PBEsol on HSE06 geometries run on a-Al2O3/a-SiO2 stack, interstitial H (charge -1; 1.4 Å into the amorphous SiO2 from the interface; nearest its centre are H at 0.0 Å, Al at 1.6 Å and O at 2.3 Å) in a stack (remark: atoms' shifts narrowly missed their lab check; one small model of the interface) finished: defect-induced initial-state O 1s core-level shift for one atom 3.4 Å from the defect center = -0.35 eV, defect-induced initial-state O 1s core-level shift for one atom 3.6 Å from the defect center = -0.39 eV, defect-induced initial-state Si 2p core-level shift for one atom 3.8 Å from the defect center = -0.40 eV, defect-induced initial-state Al 2p core-level shift for one atom 3.9 Å from the defect center = -0.47 eV
PBEsol on HSE06 geometries run on SiO2 on the polar faces of GaN, N dangling bond (backed by three Ga) (charge -1; 1.0 Å into the GaN from the interface at the N face (000-1) of GaN; nearest its centre are N at 0.0 Å, Ga at 1.8 Å and Ga at 1.8 Å) in a stack (remark: atoms' shifts narrowly missed their lab check; one small model of the interface) finished: defect-induced initial-state O 1s core-level shift for one atom 3.1 Å from the defect center = -0.72 eV, defect-induced initial-state O 1s core-level shift for one atom 3.2 Å from the defect center = -0.67 eV
PBEsol on HSE06 geometries run on a-Al2O3/a-InGa3Zn2O8 stack, N on O's site with added H (charge +4; spin moment 2 μB; 0.4 Å into the amorphous InGa3Zn2O8 from the interface; nearest its centre are O at 1.3 Å, Al at 1.9 Å and O at 1.9 Å) in a stack (remark: atoms' shifts narrowly missed their lab check; one small model of the interface; includes a wider rearrangement of the stack; an unsure alignment) finished: defect-induced initial-state O 1s core-level shift for one atom 1.3 Å from the defect center = -0.03 eV, defect-induced initial-state Al 2p core-level shift for one atom 1.9 Å from the defect center = 0.15 eV, defect-induced initial-state O 1s core-level shift for one atom 1.9 Å from the defect center = 2.90 eV, defect-induced initial-state Al 2p core-level shift for one atom 2.3 Å from the defect center = 0.44 eV, defect-induced initial-state O 1s core-level shift for one atom 2.4 Å from the defect center = 0.81 eV, defect-induced initial-state Zn 2p core-level shift for one atom 2.6 Å from the defect center = 1.06 eV
PBEsol on HSE06 geometries run on amorphous HfO2 on amorphous In3GaZn2O8, interstitial H (charge +1; 0.7 Å into the amorphous HfO2 from the interface; nearest its centre are H at 0.0 Å, O at 1.0 Å and O at 2.3 Å) in a stack (remark: atoms' shifts narrowly missed their lab check; one small model of the interface) finished: defect-induced initial-state O 1s core-level shift for one atom 1.0 Å from the defect center = 1.38 eV, defect-induced initial-state O 1s core-level shift for one atom 2.3 Å from the defect center = 0.32 eV, defect-induced initial-state O 1s core-level shift for one atom 2.5 Å from the defect center = 0.17 eV, defect-induced ΔE_B(Hf 4f) (initial state, averaged over 2 atoms 2.6 Å from the defect center) = 0.31 eV, defect-induced ΔE_B(O 1s) (initial state, averaged over 3 atoms 2.7 Å from the defect center) = 0.12 eV, defect-induced initial-state Hf 4f core-level shift for one atom 2.8 Å from the defect center = 0.20 eV
PBEsol on HSE06 geometries run on HfO2 layer on the (001) surface of silicon, O vacancy (charge +2; 6.6 Å into the amorphous HfO2 from the interface; nearest its centre are O at 1.9 Å, Hf at 2.1 Å and Hf at 2.4 Å) in a stack (remark: atoms' shifts narrowly missed their lab check; one small model of the interface) finished: initial-state O 1s core-level shift (CLS) in binding energy due to the defect for a single atom at 2.9 Å from its centre (lower in value of 2 inequivalent sites there) = 0.28 eV, defect-induced initial-state O 1s binding-energy shift for one atom 2.9 Å from the defect center (higher-valued of 2 site types at that distance) = 0.37 eV, defect-induced initial-state Hf 4f core-level shift for one atom 2.9 Å from the defect center = 0.40 eV, initial-state O 1s core-level shift (CLS) in binding energy due to the defect for a single atom at 3.1 Å from its centre (lower in value of 2 inequivalent sites there) = 0.20 eV, defect-induced initial-state O 1s binding-energy shift for one atom 3.1 Å from the defect center (higher-valued of 2 site types at that distance) = 0.63 eV, initial-state O 1s core-level shift (CLS) in binding energy due to the defect for a single atom at 3.2 Å from its centre (lower in value of 2 inequivalent sites there) = 0.20 eV
PBEsol on HSE06 geometries run on m-HfO2(001) on a-SiO2, O vacancy (charge +1; spin moment 1 μB; 0.7 Å into the monoclinic HfO2 from the interface; nearest its centre are Hf at 1.9 Å, Hf at 1.9 Å and O at 2.3 Å) in a stack (remark: atoms' shifts narrowly missed their lab check; one small model of the interface) finished: defect-induced initial-state O 1s core-level shift for one atom 2.8 Å from the defect center = 0.41 eV, defect-induced initial-state Si 2p core-level shift for one atom 2.9 Å from the defect center = 0.32 eV, defect-induced initial-state O 1s core-level shift for one atom 2.9 Å from the defect center = 0.30 eV, defect-induced initial-state Si 2p core-level shift for one atom 3.0 Å from the defect center = 0.58 eV, defect-induced initial-state O 1s core-level shift for one atom 3.1 Å from the defect center = 0.30 eV, defect-induced initial-state O 1s core-level shift for one atom 3.3 Å from the defect center = 0.31 eV
PBEsol on HSE06 geometries run on HfO2 layer on the (001) surface of germanium, Ge dangling bond (backed by two Ge and one O) with P in place of the Ge (charge 0; 0.3 Å into the Ge from the interface; nearest its centre are P at 0.0 Å, O at 1.7 Å and Ge at 2.4 Å) in a stack (remark: atoms' shifts narrowly missed their lab check; one small model of the interface; includes a wider rearrangement of the stack) finished: defect-induced initial-state O 1s core-level shift for one atom 1.7 Å from the defect center = 0.60 eV, defect-induced ΔE_B(Ge 2p) (initial state, averaged over 2 atoms 2.4 Å from the defect center) = 0.01 eV, defect-induced initial-state O 1s core-level shift for one atom 3.3 Å from the defect center = -0.09 eV, defect-induced initial-state Ge 2p core-level shift for one atom 3.4 Å from the defect center = 0.17 eV, defect-induced initial-state O 1s core-level shift for one atom 3.5 Å from the defect center = -0.10 eV, defect-induced initial-state Hf 4f core-level shift for one atom 3.6 Å from the defect center = 0.19 eV
PBEsol on HSE06 geometries run on SiO2 on the polar faces of 4H-SiC, C vacancy (charge -2; 1.3 Å into the 4H-SiC from the interface at the Si face (0001) of 4H-SiC; nearest its centre are Si at 1.1 Å, Si at 1.9 Å and Si at 1.9 Å) in a stack (remark: atoms' shifts narrowly missed their lab check; one small model of the interface) finished: defect-induced initial-state O 1s core-level shift for one atom 3.0 Å from the defect center = -1.14 eV, initial-state C 1s core-level shift (CLS) in binding energy due to the defect for a single atom at 3.1 Å from its centre (lower in value of 2 inequivalent sites there) = -1.29 eV, defect-induced initial-state C 1s binding-energy shift for one atom 3.1 Å from the defect center (higher-valued of 2 site types at that distance) = -0.69 eV, average initial-state C 1s BE shift due to the defect for the 2 atoms in the lower-valued of 2 groups 3.2 Å from its center = -1.12 eV, defect-induced C 1s core-level binding energy shift (initial-state approximation, mean of 2 atoms at 3.2 Å from the defect centre, higher-valued of 2 groups there) = -1.01 eV, defect-induced initial-state O 1s core-level shift for one atom 3.4 Å from the defect center = -1.20 eV